Task: estimate the vdW-DF2 result for BCl3 adsorbed on the bare (110) facet of Nb (not dissociated, surface concentration 0.81E14 cm-2) (remark: at best metastable, as a reacted form is lower in r2SCAN+rVV10).
Answer: shortest bond length between an Cl atom of the adsorbate and an Nb atom of the surface 2.66 Å